Computed values

r²SCAN with spin–orbit coupling gives Cs3B6H12Se4Br [P6_3mc, No. 186] a r2SCAN gap with the coupling of 4.92 eV.